Computed values

Formula; Symmetry; System; Method; Remark; Result
TaNi2Al5; I4/mmm; -; DFT-PBEsol; -; N(E) within ~0.4 eV of EF 0.317 states/eV per atom
Ag5InSn; P4/mmm; Ge substituting for Sn, 1 in 4; DFT-PBEsol; doubtful: it relaxed to a cell whose proportions differ from the given one's by over 8%; N(E) within ~0.4 eV of EF 0.362 states/eV per atom
RhLa2CaO6; R-3, no. 148; -; DFT (r2SCAN); -; "N(E) within ~0.4 eV of EF 0.370 states/eV per atom; spin polarisation near the Fermi level -79.76 %; largest local spin magnetic moment μ_spin 0.573 μ_B"
Ta3RhCo8; P2/m; -; DFT-PBEsol; -; N(E) within ~0.4 eV of EF 1.037 states/eV per atom
ordered Mo3Sb0.5As0.5; Pm-3, no. 200; -; hybrid DFT (HSE06); -; N(E) within ~0.4 eV of EF 0.419 states/eV per atom
GaRh2Mn; P4/mmm, no. 123; -; r2SCAN+rVV10; -; "N(E) within ~0.4 eV of EF 0.474 states/eV per atom; spin polarisation near the Fermi level 44.16 %; largest local spin magnetic moment μ_spin 3.931 μ_B"
Al4W2Sc; I4/mmm, no. 139; -; hybrid DFT (HSE06); -; N(E) within ~0.4 eV of EF 0.328 states/eV per atom
MgCu6Zn6; P6/mmm; neutral Mg-on-Zn antisite (15-fold site), 39-atom cell; DFT (r2SCAN); -; N(E) within ~0.4 eV of EF 0.268 states/eV per atom
Cu14Au19Pt2; P1, no. 1; close pair; SOGGA; -; N(E) within ~0.4 eV of EF 0.323 states/eV per atom
L12 Ir3V; -; point defect Ga_Ir, 1 in 24; vdW-DF2; -; N(E) within ~0.4 eV of EF 0.755 states/eV per atom
1T-TiTe2; P-3m1; Se substituting for Te, 1 in 18; HSE06+D3(BJ); -; N(E) within ~0.4 eV of EF 0.278 states/eV per atom
Mo2TiS6; Cm, no. 8; -; GFN1-xTB (tight binding); doubtful: it relaxed to a cell whose proportions differ from the given one's by over 8%; N(E) within ~0.4 eV of EF 0.508 states/eV per atom
Ba2MgAl3Ge4; P-4m2; neutral Ge vacancy (site 3 of 3), 30-atom cell; MS-PBEl; -; N(E) within ~0.4 eV of EF 0.318 states/eV per atom
Y4FeGa12; Im-3m; neutral Y interstitial, 34-atom cell; GAM; -; "N(E) within ~0.4 eV of EF 0.396 states/eV per atom; spin polarisation near the Fermi level -17.56 %; largest local spin magnetic moment μ_spin 1.722 μ_B"
TaMo2WS8; Imm2; -; rev-vdW-DF2; -; "N(E) within ~0.4 eV of EF 0.263 states/eV per atom; formation energy referenced to the P-6m2 phases of TaMoS4 and MoWS4 -0.156 meV atom⁻¹"
CaBa5Si12; C2/m, no. 12; far pair; DFT (r2SCAN); -; N(E) within ~0.4 eV of EF 0.502 states/eV per atom
Pd2PtMn; P4/mmm, no. 123; -; DFT (r2SCAN); -; "N(E) within ~0.4 eV of EF 0.758 states/eV per atom; spin polarisation near the Fermi level -10.17 %; largest local spin magnetic moment μ_spin 4.218 μ_B"
L1₁-ordered CuPt; -; point defect Ti_Pt, 1 in 16; HISS; -; N(E) within ~0.4 eV of EF 0.354 states/eV per atom
In4AuIrSr2; Amm2, no. 38; point defect V_Ir⁰, 32-atom cell; hybrid DFT (HSE06); -; N(E) within ~0.4 eV of EF 0.383 states/eV per atom
Ru2Ba3O7; I4/mmm, no. 139; point defect Cl_O (site 2 of 3), 14.3% Cl; DFT-PBEsol; -; "N(E) within ~0.4 eV of EF 0.625 states/eV per atom; spin polarisation near the Fermi level -4.45 %; net magnetic moment of the simulation cell (spin only) 1.225 μ_B; largest local spin magnetic moment μ_spin 0.480 μ_B"
PdPt3Ge2; Pmc21; -; EV93; -; N(E) within ~0.4 eV of EF 0.199 states/eV per atom
D019 Ir3W; -; -; BEEF-vdW; -; N(E) within ~0.4 eV of EF 0.579 states/eV per atom
Cu3Au-type InNi3; -; -; DFT (r2SCAN); -; "N(E) within ~0.4 eV of EF 0.725 states/eV per atom; spin polarisation near the Fermi level -53.18 %; largest local spin magnetic moment μ_spin 0.354 μ_B"
ScCaB4; P6/mmm, no. 191; point defect Zr_Sc, 1 in 4; hybrid DFT (HSE06); -; N(E) within ~0.4 eV of EF 0.169 states/eV per atom